Simulation summary

[r2SCAN on r2SCAN+rVV10 geometries] (0001) surface of β-Si3N4 with NH2 and NH coverages of 6.0 and 6.0 nm⁻², C atom (in C2H7GaN; bonded to 2 H, C and Ga) of the adsorbed product of the step N-GaEt2* + NH3 → N-GaEt(NH2)* + C2H6 (earlier: GaEt3 binds at N-H and loses Et as C2H6), coverage 0.67 per nm² (remark: the product may have lower forms): Bader charge of C (ground state) = -0.33 e, Bader charge of C (with the core hole, counting its charge) = -1.16 e, adsorbate's gain of Bader electrons with the core hole (which overstates the charge transfer) = 0.19
[r2SCAN on r2SCAN+rVV10 geometries] clean α-Al2O3(0001), C atom (bonded to 3 H and N; one of 3 alike) of intact adsorbed NMe3, coverage 0.73 per nm²: Bader charge of C (ground state) = 0.27 e, Bader charge of C (with the core hole, counting its charge) = -0.81 e, adsorbate's gain of Bader electrons with the core hole (which overstates the charge transfer) = 0.08
[r2SCAN on r2SCAN+rVV10 geometries] pristine CoSi2(111) terminated by a complete Si–Co–Si triple layer, C atom (bonded to H, 2 C and Zr; one of 5 alike) of intact adsorbed ZrCp(NMe2)3, coverage 0.91 per nm² (remark: the hole is probably overscreened in this small cell; a charge-transfer final state, so the main line may lie higher): Bader charge of C (with the core hole, counting its charge) = -1.29 e, adsorbate's gain of Bader electrons with the core hole (which overstates the charge transfer) = 0.78
[r2SCAN on r2SCAN+rVV10 geometries] bare Pnma-NiSi(010) (shortest cell edge along b), C atom (bonded to 2 O and C, and to Si of the surface) of intact adsorbed CF3COOH, coverage 0.89 per nm² (remark: the thin slab distorts; the surface is metastable, as it has a lower form; at best metastable, as a reacted form is lower): Bader charge of C (ground state) = 0.60 e, Bader charge of C (with the core hole, counting its charge) = -0.13 e, adsorbate's gain of Bader electrons with the core hole (which overstates the charge transfer) = 0.47
[r2SCAN on r2SCAN+rVV10 geometries] monoclinic HfO2(-111) hydroxylated to 2.3 bridged and 2.3 terminal OH groups/nm², C atom (in C2H3O2; bonded to 2 O and C) of reacted acetic acid (split into C2H3O2 (on Hf) and H (on O)), coverage 0.76 per nm² (remark: other products may be lower): Bader charge of C (ground state) = 1.65 e
[r2SCAN on r2SCAN+rVV10 geometries] clean Mo(110), C atom (in C6H18HfN3; bonded to 3 H and N; C-N 1.47 Å; one of 5 alike) of the adsorbed product of the step Hf(NMe2)4 → Hf(NMe2)3* + NMe2*, coverage 0.89 per nm² (remark: the product may have lower forms): Bader charge of C (ground state) = 0.26 e, Bader charge of C (with the core hole, counting its charge) = -0.80 e, adsorbate's gain of Bader electrons with the core hole (which overstates the charge transfer) = 0.60, range of the initial-state C 1s shifts over the like atoms (highest less lowest) = 0.44 eV
[r²SCAN] 4H-SiC in P63mc, interstitial B, 4H polytype, charge +3: Bader charge of C (mean over 4 atoms 1.7 Å from the defect's centre) = -2.74 e, Bader charge of Si (mean over 6 atoms 2.3 Å from the defect's centre) = 2.75 e, Bader charge of C (mean over 5 atoms 3.6 Å from the defect's centre) = -2.73 e
[r2SCAN on r2SCAN+rVV10 geometries] amorphous SiO2 with 4.1 Si-CH3 per nm², C atom (in C7H6O; bonded to H and 2 C; one of 5 alike) of reacted benzaldehyde (turned into C8H9O (with CH3 from the slab, on Si)), coverage 0.69 per nm² (remark: one small patch, and a learned potential made the glass; other products may be lower): Bader charge of C (ground state) = -0.16 e, Bader charge of C (with the core hole, counting its charge) = -1.23 e, adsorbate's gain of Bader electrons with the core hole (which overstates the charge transfer) = 0.13, range of the initial-state C 1s shifts over the like atoms (highest less lowest) = 0.09 eV
[r2SCAN on r2SCAN+rVV10 geometries] Ir(111), with a quarter layer of O in fcc hollows (2×2), C atom (in C3H5O; bonded to 2 H and 2 C) of reacted EtCOOH (split into C3H5O (on Ir and O) and OH (on Ir)), coverage 0.98 per nm² (remark: other products may be lower): Bader charge of C (ground state) = 0.04 e, Bader charge of C (with the core hole, counting its charge) = -1.08 e, adsorbate's gain of Bader electrons with the core hole (which overstates the charge transfer) = 0.49
[r2SCAN on r2SCAN+rVV10 geometries] clean TiN(100) slab, C atom (in CO; bonded to O, and to Ti of the surface) of the adsorbed product of the step Ru(dmbd)(CO)3 → Ru(dmbd)(CO)2* + CO* (dmbd = 2,3-dimethylbutadiene), coverage 0.86 per nm² (remark: the product may have lower forms): Bader charge of C (ground state) = 0.92 e, Bader charge of C (with the core hole, counting its charge) = 0.22 e, adsorbate's gain of Bader electrons with the core hole (which overstates the charge transfer) = 1.11
[r2SCAN on r2SCAN+rVV10 geometries] (0001) surface of ruthenium with every fcc hollow occupied by one hydrogen atom, C atom (in C2H7N, which has no bond to the surface; bonded to 3 H and N; one of 2 alike) of reacted Sn(NMe2)4 (split into C6H18N3Sn (on Ru) and C2H7N (with H from the slab, with no bond to the surface)), coverage 0.99 per nm² (remark: other products may be lower): Bader charge of C (ground state) = 0.34 e, range of the initial-state C 1s shifts over the like atoms (highest less lowest) = 0.06 eV
[r2SCAN on r2SCAN+rVV10 geometries] amorphous InGaZnO4 bearing 6.9 OH groups per square nanometer, C atom (bonded to H and 2 C; one of 5 alike) of intact adsorbed aniline, coverage 0.86 per nm² (remark: one small patch, and a learned potential made the glass; the surface is metastable, as it has a lower form): Bader charge of C (ground state) = -0.01 e, Bader charge of C (with the core hole, counting its charge) = -1.25 e, adsorbate's gain of Bader electrons with the core hole (which overstates the charge transfer) = 0.13, range of the initial-state C 1s shifts over the like atoms (highest less lowest) = 0.18 eV
[r2SCAN on r2SCAN+rVV10 geometries] pristine p(2×2)-reconstructed Si(100) with buckled dimers, C atom (bonded to 3 H and S) of intact adsorbed MeSH, coverage 0.85 per nm² (remark: at best metastable, as a reacted form is lower; less sure, as electrons probably drifted into a level that the hole pulls down): Bader charge of C (with the core hole, counting its charge) = -1.14 e, adsorbate's gain of Bader electrons with the core hole (which overstates the charge transfer) = 0.36
[r2SCAN on r2SCAN+rVV10 geometries] (-111)-oriented monoclinic ZrO2 after surface hydroxylation (4.5 × 10¹⁴ OH/cm² in bridging sites), C atom (in C3H9Si; bonded to 3 H and Si; one of 3 alike) of reacted SiMe3Cl (split into C3H9Si (on O) and Cl (on Zr)), coverage 0.75 per nm² (remark: other products may be lower): Bader charge of C (ground state) = -0.79 e, Bader charge of C (with the core hole, counting its charge) = -1.41 e, adsorbate's gain of Bader electrons with the core hole (which overstates the charge transfer) = 0.10, range of the initial-state C 1s shifts over the like atoms (highest less lowest) = 0.26 eV
[r2SCAN on r2SCAN+rVV10 geometries] clean C54-TiSi2(001) slab, C atom (bonded to 2 C and F, and to Si of the surface) of intact adsorbed hexafluorobutadiene, coverage 0.64 per nm² (remark: the thin slab distorts; the surface is metastable, as it has a lower form; at best metastable, as a reacted form is lower): Bader charge of C (ground state) = -0.10 e, Bader charge of C (with the core hole, counting its charge) = -0.89 e, adsorbate's gain of Bader electrons with the core hole (which overstates the charge transfer) = 1.02
[r2SCAN on r2SCAN+rVV10 geometries] clean RuAl(110) slab, C atom (bonded to 3 H and N; one of 2 alike) of intact adsorbed SiMe3(NMe2), coverage 1.00 per nm²: Bader charge of C (ground state) = 0.30 e, Bader charge of C (with the core hole, counting its charge) = -0.82 e, adsorbate's gain of Bader electrons with the core hole (which overstates the charge transfer) = 0.39, range of the initial-state C 1s shifts over the like atoms (highest less lowest) = 0.08 eV
[r2SCAN on r2SCAN+rVV10 geometries] hydroxylated (0001) slab of hexagonal La2O3 (OH coverage: 10.0 nm⁻²), C atom (in C9H17N2Zr; bonded to 3 H and N; one of 4 alike) of the adsorbed product of the step O-H* + ZrCp(NMe2)3 → O-Zr(C5H5)(NMe2)2* + HNMe2, coverage 0.83 per nm² (remark: one of several forms of this termination; the surface is metastable, as it has a lower form; the product may have lower forms; a little less sure, as it converged slowly): Bader charge of C (with the core hole, counting its charge) = -0.75 e, adsorbate's gain of Bader electrons with the core hole (which overstates the charge transfer) = 0.12